Calculated properties

compound & space group & case & theory & result \\
\hline
beta-iron monoboride & - & -1.2% biaxial strain in the (001) plane & DFT (PBE) & longest center-to-vertex distance in the B coordination polyhedron 1.783 Å; strain along the (001) plane normal 0.991 % \\
FeNiB2 & Pmn21 & +2% biaxial strain in the (001) plane & DFT-LDA & longest center-to-vertex distance in the B coordination polyhedron 2.202 Å; strain along the (001) plane normal -1.558 % \\
Re$_{3}$B & Cmcm & - & DFT (r2SCAN) & longest center-to-vertex distance in the B coordination polyhedron 2.245 Å \\
NiTi$_{5}$BSi$_{2}$ & Amm2 & +2% biaxial strain in the (001) plane & DFT (PBEsol) & longest center-to-vertex distance in the B coordination polyhedron 2.513 Å; strain along the (001) plane normal -1.588 % \\
AlBP$_{2}$ & C2/m & at 8 GPa & rev-vdW-DF2 & longest center-to-vertex distance in the B coordination polyhedron 2.142 Å; ΔV/V -6.644 % \\
ruthenium diboride & Pmmn & -1.6% uniaxial strain along [100] & DFT (PBEsol) & longest center-to-vertex distance in the B coordination polyhedron 1.864 Å; mean ε$_{trans}$ 0.352 % \\
CoFeB$_{2}$ & P2$_{1}$/m & -0.75% uniaxial strain along [010] & DFT (PBE) & longest center-to-vertex distance in the B coordination polyhedron 1.810 Å; mean ε$_{trans}$ 0.279 % \\
Y3ReB7 & Cmcm & -2.4% biaxial strain in the (001) plane & DFT (PBEsol) & longest center-to-vertex distance in the B coordination polyhedron 1.940 Å; strain along the (001) plane normal 1.221 % \\
W$_{2}$ThLaB$_{8}$ & Amm2 & +0.75% biaxial strain in the (001) plane & DFT (r2SCAN) & longest center-to-vertex distance in the B coordination polyhedron 2.043 Å; strain along the (001) plane normal -0.375 % \\
AlB$_{7}$N$_{8}$ & Imm2 & at 3 GPa & PBE+D3(BJ) & longest center-to-vertex distance in the B coordination polyhedron 1.509 Å; ΔV/V -6.971 % \\
beta-MoB & Cmcm & at 2.5 GPa & DFT (r2SCAN) & longest center-to-vertex distance in the B coordination polyhedron 1.842 Å; ΔV/V -0.763 % \\
orthorhombic OsB2 & Pmmn & at 8 GPa & DFT (r2SCAN) & longest center-to-vertex distance in the B coordination polyhedron 1.888 Å; ΔV/V -2.322 % \\
ZnB2CSi & Pmn21 & at 4.5 GPa & DFT (PBEsol) & longest center-to-vertex distance in the B coordination polyhedron 2.066 Å; ΔV/V -8.076 % \\
cobalt monoboride & Pnma & at 20 GPa & DFT (r2SCAN) & longest center-to-vertex distance in the B coordination polyhedron 2.086 Å; ΔV/V -5.273 % \\
Ba3B2As4 & P212121 & at 4 GPa & DFT (PBEsol) & longest center-to-vertex distance in the B coordination polyhedron 1.874 Å; ΔV/V -11.23 % \\
MoWB8 & C2/m & -1.2% uniaxial strain along [001] & DFT (PBEsol) & longest center-to-vertex distance in the B coordination polyhedron 1.939 Å; mean ε$_{trans}$ 0.234 % \\